DFT results

r²SCAN+rVV10 gives monoclinic Br4CeCl2Cs2 (C2/m) an energy separation ΔE to the next valence band of 0.09 eV. r²SCAN+rVV10 gives monoclinic Cl6IPu (C2/m) an n-type DOS effective mass of 12 m₀, an effective density of states at the conduction band edge at 300 K of 1.1e+21 per cm³, an energy difference from the first conduction band to the next with the same spin of 0.00 eV, a mh* of 3.3 m₀, a hole density-of-states effective mass of 7.3 m₀ and an effective density of states for holes at T = 300 K of 4.9e+20 per cm³.